First-principles data

- polar Pca2₁ phase of HfO2 with 6.25 cat.% Lu and compensating vacancies on 1.56% of O sites, clamped to the polar phase's (111) plane at +2% biaxial strain, in its own lowest orientation, one quasi-random Hf30Lu2O63 cell: HSE06 on r2SCAN+rVV10 geometries (remark: not checked against measurements) computed band gap (counting any defect levels) 5.05 eV
- anatase TiO2:Nd,H (1 Nd replacing Ti, 1 interstitial H, 16-formula-unit cell), lowest arrangement found, stress-free, space group Pm: HSE06 on r2SCAN+rVV10 geometries (remark: not checked against measurements; 4f levels left out) computed band gap 3.61 eV
- wz-GaN:Ca,Zr with 16.7% Ca and 16.7% Zr as percentages of all cation sites, (0001) film at -2% biaxial strain, one quasi-random Ga32Ca8Zr8N48 cell, uniform polarization reversal through the layered hexagonal structure: HSE06 on r2SCAN+rVV10 geometries computed band gap (at the transition state) 2.64 eV
- polar o-ZrO2 co-doped on the cation sublattice with Ca (6.25%) and Mo (6.25%), stress-free, one quasi-random Zr28Ca2Mo2O64 cell, lowest unconstrained path found for polarization reversal in 32 formula units: HSE06 on r2SCAN+rVV10 geometries computed band gap (at the transition state) 3.39 eV